DFT results

Formula	Symmetry	Functional	Result
K2LiAlP2	Ibam	DD-RSH-CAM	calculated difference between the lowest direct and fundamental band gaps (E_dir − Eg) in DD-RSH-CAM 0.36 eV
magnesium imide	P4/nmm	r2SCAN	calculated bandgap energy 2.4 eV